First-principles data

Within ωB97M-V//ωB97X-D3(BJ), gaseous Cu(thd)2⁺ (cation of: bis(2,2,6,6-tetramethyl-3,5-heptanedionato)copper) (remark: a ground state's spin is unsure) is found to have a ground-state spin multiplicity of 3.

gaseous Co((CH3)3CNH)Cl was studied in ωB97M-V//ωB97X-D3(BJ), where its ground-state spin multiplicity equals 4.

Within ωB97M-V//ωB97X-D3(BJ), gaseous RuO(OOH)F3 is found to have a ground-state spin multiplicity of 1.

gaseous Re(OOH)Cl4 was studied in ωB97M-V//ωB97X-D3(BJ), where its ground-state spin multiplicity equals 3.

gaseous Cu(Me-amd)2⁻ (rearranged, anion of: bis(N,N'-dimethylacetamidinato)copper) was studied in ωB97M-V//ωB97X-D3(BJ), where its ground-state spin multiplicity equals 1.

gaseous Mo(SiCl3)I3 was studied in ωB97M-V//ωB97X-D3(BJ), where its ground-state spin multiplicity equals 3.